formula; case; method; remark; ¹⁷O quadrupole coupling constant (C_Q) [MHz]; electric field gradient asymmetry parameter
amorphous InGaZnO4 with a low mass density of 5.24 g cm⁻³; "O atom (bonded to 1 In and 2 Ga; 3.71 Å from the defect) at interstitial H (charge +1; as a hydroxyl; nearest metals Zn at 2.5 Å, In at 2.7 Å, Ga at 3.2 Å, Ga at 3.4 Å and Zn at 3.5 Å)"; r2SCAN meta-GGA; "such values missed their lab check; a learned potential made the glass"; 4.68; 0.35